Task: estimate the SevenNet-0 (machine-learned potential) result for Hf3Rh2PdAl3 (P-62m) (remark: doubtful: it relaxed to a cell whose proportions differ from the given one's by over 8%).
Answer: energy of formation -0.88 eV/atom

Task: estimate the DFT-LDA result for Lu4Te3S4 (#12) (remark: doubtful: it includes the strain energy of another functional's geometry).
Answer: energy of formation -1.68 eV/atom

Q: What does HSE06 hybrid DFT give for Hf2CrIr (P4/mmm)?
A: The energy of formation is -0.42 eV/atom.

Task: estimate the LAK result for MgAgSc2 (#63) (remark: doubtful: it includes the strain energy of another functional's geometry).
Answer: energy of formation -0.09 eV/atom

Q: What does DFT-LDA give for BiKN2 (#227)?
A: The energy of formation is 0.87 eV/atom.

Task: estimate the DFT (PBEsol) result for In2Al4P5Sb (P3m1).
Answer: energy of formation -0.35 eV/atom

Task: estimate the rev-vdW-DF2 result for AsS3F (#7) (remark: doubtful: it relaxed to a cell whose proportions differ from the given one's by over 8%).
Answer: energy of formation -0.44 eV/atom

Task: estimate the rev-vdW-DF2 result for V3C2 (#63) (remark: doubtful: it includes the strain energy of another functional's geometry).
Answer: energy of formation -0.59 eV/atom